DFT results

When a neutral Pd monovacancy (site 6 of 6) in CuIn4Pd15 (space group P4/mmm, No. 123) (40-atom supercell, elemental reference states) is calculated with r2SCAN meta-GGA, the defect formation energy is 1.07 eV.
When a neutral Sc vacancy in ScBiO3 (space group R-3) (30-atom cell, from the pure elements) is calculated with HSE06 hybrid DFT (remark: doubtful: it includes the strain energy of another functional's geometry), the defect formation energy is 10.37 eV.
We ran DFT-LDA on a neutral P-on-Ga antisite (site 1 of 4) in GaAlP2 (space group C2) (32-atom cell, from the pure elements) (remark: doubtful: it includes the strain energy of another functional's geometry) and found that its defect formation energy is 2.48 eV.
When neutral interstitial Bi in BiLiSr (space group Pnma, No. 62) (24-atom supercell, elemental reference states) is calculated with MACE-MPA-0+D3(BJ) (machine-learned potential), the defect formation energy is 2.37 eV.